Simulation summary

Q: What does ωB97M-V//ωB97X-D3(BJ) give for gaseous Ge(NMe2)2 (name: bis(dimethylamido)germanium)?
A: The Ge 4p character of the excess-electron orbital in the relaxed anion is 84 %, the N 2p character of the excess-electron orbital in the relaxed anion is 8 % and the root-mean-square radius of the excess electron's orbital at the optimized anion geometry is 2.4 Å.

Q: What does ωB97M-V//ωB97X-D3(BJ) give for gaseous GeH2Cl2 (name: dichlorogermane)?
A: The Ge 4p character of the excess-electron orbital in the relaxed anion is 40 %, the Cl 3p character of the excess-electron orbital in the relaxed anion is 33 %, the Ge 4s character of the excess-electron orbital in the relaxed anion is 19 %, the H 1s character of the excess-electron orbital in the relaxed anion is 5 % and the root-mean-square radius of the excess electron's orbital at the optimized anion geometry is 2.1 Å.

Q: What does ωB97M-V//ωB97X-D3(BJ) give for gaseous GeO (name: germanium monoxide)?
A: The Ge 4p character of the excess-electron orbital in the relaxed anion is 77 %, the O 2p character of the excess-electron orbital in the relaxed anion is 15 %, the fraction of the excess-electron orbital not spanned by the occupied free-atom shells at the anion equilibrium geometry is 8 % and the root-mean-square radius of the excess electron's orbital at the optimized anion geometry is 2.4 Å.

Q: What does ωB97M-V//ωB97X-D3(BJ) give for gaseous GeEt2 (name: diethylgermanium)?
A: The Ge 4p character of the excess-electron orbital in the relaxed anion is 94 %, the H 1s character of the excess-electron orbital in the relaxed anion is 5 % and the root-mean-square radius of the excess electron's orbital at the optimized anion geometry is 2.1 Å.

Task: estimate the ωB97M-V//ωB97X-D3(BJ) result for gaseous GeHMeCl2 (name: dichloro(methyl)germane).
Answer: Ge 4p character of the excess-electron orbital in the relaxed anion 38 %, Cl 3p character of the excess-electron orbital in the relaxed anion 31 %, Ge 4s character of the excess-electron orbital in the relaxed anion 20 %, H 1s character of the excess-electron orbital in the relaxed anion 4 % and root-mean-square radius of the excess electron's orbital at the optimized anion geometry 2.1 Å

Task: estimate the ωB97M-V//ωB97X-D3(BJ) result for gaseous GeHMe2Cl (name: chlorodimethylgermane) (remark: the ion is at best metastable).
Answer: Ge 4p character of the excess-electron orbital in the relaxed anion 44 %, Cl 3p character of the excess-electron orbital in the relaxed anion 19 %, Ge 4s character of the excess-electron orbital in the relaxed anion 17 %, H 1s character of the excess-electron orbital in the relaxed anion 12 %, C 2p character of the excess-electron orbital in the relaxed anion 4 % and root-mean-square radius of the excess electron's orbital at the optimized anion geometry 2.1 Å

Q: What does ωB97M-V//ωB97X-D3(BJ) give for gaseous GeFI (name: fluoroiodogermylene)?
A: The Ge 4p character of the excess-electron orbital in the relaxed anion is 86 %, the I 5p character of the excess-electron orbital in the relaxed anion is 7 %, the F 2p character of the excess-electron orbital in the relaxed anion is 4 % and the root-mean-square radius of the excess electron's orbital at the optimized anion geometry is 2.0 Å.

Task: estimate the ωB97M-V//ωB97X-D3(BJ) result for gaseous GeCl2 (name: germanium dichloride).
Answer: Ge 4p character of the excess-electron orbital in the relaxed anion 85 %, Cl 3p character of the excess-electron orbital in the relaxed anion 12 % and root-mean-square radius of the excess electron's orbital at the optimized anion geometry 1.9 Å

Q: What does ωB97M-V//ωB97X-D3(BJ) give for gaseous GeH(NH2) (name: amidohydridogermanium)?
A: The Ge 4p character of the excess-electron orbital in the relaxed anion is 88 %, the N 2p character of the excess-electron orbital in the relaxed anion is 8 % and the root-mean-square radius of the excess electron's orbital at the optimized anion geometry is 2.2 Å.

Task: estimate the ωB97M-V//ωB97X-D3(BJ) result for gaseous GeH2(OMe)2 (name: dimethoxygermane) (remark: the ion is at best metastable).
Answer: Ge 4p character of the excess-electron orbital in the relaxed anion 48 %, O 2p character of the excess-electron orbital in the relaxed anion 26 %, Ge 4s character of the excess-electron orbital in the relaxed anion 16 %, H 1s character of the excess-electron orbital in the relaxed anion 4 % and root-mean-square radius of the excess electron's orbital at the optimized anion geometry 1.9 Å

Q: What does ωB97M-V//ωB97X-D3(BJ) give for gaseous GeEt (name: ethylgermanium)?
A: The Ge 4p character of the excess-electron orbital in the relaxed anion is 97 % and the root-mean-square radius of the excess electron's orbital at the optimized anion geometry is 2.1 Å.

Q: What does ωB97M-V//ωB97X-D3(BJ) give for gaseous Ge(OH)(OiPr) (name: hydroxo(isopropoxo)germanium)?
A: The Ge 4p character of the excess-electron orbital in the relaxed anion is 82 %, the O 2p character of the excess-electron orbital in the relaxed anion is 12 %, the fraction of the excess-electron orbital not spanned by the occupied free-atom shells at the anion equilibrium geometry is 6 % and the root-mean-square radius of the excess electron's orbital at the optimized anion geometry is 2.3 Å.

Task: estimate the ωB97M-V//ωB97X-D3(BJ) result for gaseous GeEt3Cl (name: chlorotriethylgermane) (remark: the ion is at best metastable).
Answer: Ge 4p character of the excess-electron orbital in the relaxed anion 43 %, Cl 3p character of the excess-electron orbital in the relaxed anion 16 %, Ge 4s character of the excess-electron orbital in the relaxed anion 16 %, C 2p character of the excess-electron orbital in the relaxed anion 12 %, H 1s character of the excess-electron orbital in the relaxed anion 6 % and root-mean-square radius of the excess electron's orbital at the optimized anion geometry 2.1 Å

Task: estimate the ωB97M-V//ωB97X-D3(BJ) result for gaseous Ge2H6 (name: digermane) (remark: the ion is at best metastable).
Answer: Ge 4p character of the excess-electron orbital in the relaxed anion 50 %, Ge 4s character of the excess-electron orbital in the relaxed anion 26 %, H 1s character of the excess-electron orbital in the relaxed anion 21 % and root-mean-square radius of the excess electron's orbital at the optimized anion geometry 2.6 Å

Task: estimate the ωB97M-V//ωB97X-D3(BJ) result for gaseous GeH2I (name: iodogermyl radical).
Answer: Ge 4p character of the excess-electron orbital in the relaxed anion 48 %, I 5p character of the excess-electron orbital in the relaxed anion 21 %, Ge 4s character of the excess-electron orbital in the relaxed anion 18 %, H 1s character of the excess-electron orbital in the relaxed anion 11 % and root-mean-square radius of the excess electron's orbital at the optimized anion geometry 2.1 Å

Q: What does ωB97M-V//ωB97X-D3(BJ) give for gaseous GeF(NH2)2 (name: diamidofluorogermanium)?
A: The Ge 4p character of the excess-electron orbital in the relaxed anion is 38 %, the Ge 4s character of the excess-electron orbital in the relaxed anion is 27 %, the N 2p character of the excess-electron orbital in the relaxed anion is 19 %, the F 2p character of the excess-electron orbital in the relaxed anion is 6 %, the H 1s character of the excess-electron orbital in the relaxed anion is 5 % and the root-mean-square radius of the excess electron's orbital at the optimized anion geometry is 1.8 Å.